DFT results

unsupported r-HfO2(111) film (R3, 5 cation layers), indexed on a 5.1 × 5.1 × 5.1 Å cell, with 2 × (O replaced by 2 F) on each face per 44 Å² cell, faces named by its polarization as cut; one-shot HSE06 on r2SCAN+rVV10 orbitals and geometries (remark: not checked against measurements); energy of the crystal that it was cut from relative to the bulk monoclinic (P21/c) phase 211.0 meV per cation
a free-standing (101) film of 8 cation layers cut from polar orthorhombic (Pca21) Hf0.5Zr0.5O2, polar axis c, Hf and Zr in alternate planes, with 3 NH3 taken up on each face per 37 Å² cell; LDA on r2SCAN+rVV10 geometries (remark: not checked against measurements); energy of the crystal that it was cut from relative to the bulk monoclinic (P21/c) phase 43.3 meV per cation